Computed values

A sheet of PdTa2S3Se3 was studied in GGA-PBEsol, where its near-Fermi-level density of states (DOS, window half-width ≈ 0.4 eV) equals 0.147 states/eV per atom.
Within MS2, substitutional platinum on the palladium site (PtPd) in MnFePdSi [F-43m] (dopant: Pt, 25%) is found to have a near-Fermi-level density of states (DOS, window half-width ≈ 0.4 eV) of 0.365 states/eV per atom, a spin polarization P close to the Fermi level of 74.99 %, a net magnetic moment of the simulation cell (spin only) of 19.99 Bohr magnetons and a maximum local spin moment of 3.345 Bohr magnetons.
PtZnGa2Al2 [R3m] was studied in GGA-PBEsol, where its near-Fermi-level density of states (DOS, window half-width ≈ 0.4 eV) equals 0.322 states/eV per atom.
A neutral Sn vacancy (site 2 of 2) in Au3Ag3Sn2 [P-6m2] (24-atom cell) was studied in GGA-PBEsol (remark: doubtful), where its near-Fermi-level density of states (DOS, window half-width ≈ 0.4 eV) equals 0.278 states/eV per atom.
A neutral vacancy on the sulfur sublattice (VS) in TaSnS2 [P63/mmc] (32 atoms/cell) was studied in GGA-PBEsol (remark: doubtful), where its near-Fermi-level density of states (DOS, window half-width ≈ 0.4 eV) equals 0.275 states/eV per atom.
TiTaAl6 [P4/mmm] was studied in GGA-PBE, where its near-Fermi-level density of states (DOS, window half-width ≈ 0.4 eV) equals 0.302 states/eV per atom.
Within r²SCAN, S substituting for N (next to 1 Nb and 5 Zr) in Zr3NbN4 [Cmmm] (1 in 16) is found to have a near-Fermi-level density of states (DOS, window half-width ≈ 0.4 eV) of 0.334 states/eV per atom.
Co substituting for Fe in FeNi2 [I4/mmm] (20% Co) was studied in r²SCAN, where its near-Fermi-level density of states (DOS, window half-width ≈ 0.4 eV) equals 0.730 states/eV per atom, its spin polarization P close to the Fermi level equals -61.23 %, its net magnetic moment of the simulation cell (spin only) equals 19.89 Bohr magnetons and its maximum local spin moment equals 2.924 Bohr magnetons.
Within WC, θ-TaN [P-6m2] is found to have a near-Fermi-level density of states (DOS, window half-width ≈ 0.4 eV) of 0.059 states/eV per atom.
The (11-20) surface of MnTe [P63/mmc] (6.2 Å film) was studied in GGA-PBEsol (remark: not the ground state), where its near-Fermi-level density of states (DOS, window half-width ≈ 0.4 eV) equals 0.808 states/eV per atom, its spin polarization P close to the Fermi level equals -25.47 % and its maximum local spin moment equals 3.758 Bohr magnetons.
A neutral Ge vacancy (site 5 of 7) in Ge7C [P3m1] (32-atom cell) was studied in GGA-PBEsol (remark: doubtful), where its near-Fermi-level density of states (DOS, window half-width ≈ 0.4 eV) equals 0.234 states/eV per atom.
A neutral Ta vacancy in a sheet of TaSe2 (36-atom cell) was studied in r²SCAN, where its near-Fermi-level density of states (DOS, window half-width ≈ 0.4 eV) equals 0.405 states/eV per atom.
Substitutional antimony on the silicon site (SbSi) in Be2YNbSiGe [P3m1] (dopant: Sb, 11.1%) was studied in r²SCAN, where its near-Fermi-level density of states (DOS, window half-width ≈ 0.4 eV) equals 0.237 states/eV per atom.
Within optB86b-vdW, neutral interstitial oxygen (O_i) in PbRu3O8 [Cmmm] (24 atoms/cell) is found to have a near-Fermi-level density of states (DOS, window half-width ≈ 0.4 eV) of 0.629 states/eV per atom.
Within WC, B substituting for C (site 1 of 3) in SnSi4C3Ge2 [Cm] (16.7% B) is found to have a near-Fermi-level density of states (DOS, window half-width ≈ 0.4 eV) of 0.188 states/eV per atom.
Within vdW-DF-cx, FeCo2NiPd4 [Pm] is found to have a near-Fermi-level density of states (DOS, window half-width ≈ 0.4 eV) of 1.048 states/eV per atom, a spin polarization P close to the Fermi level of -62.25 % and a maximum local spin moment of 2.974 Bohr magnetons.